Calculated properties

crystal; space group; case; method; remark; barrier to splitting gaseous H2 in the try's functional [eV]; transition-state energy for splitting H2 in the try's functional [eV]; energy of H2's fragments side by side in the try's functional [eV]
CdAlSbTe; R3m; (11-20) surface; r²SCAN; on (11−20), next to Al and Sb; 0.99; 0.99; 0.23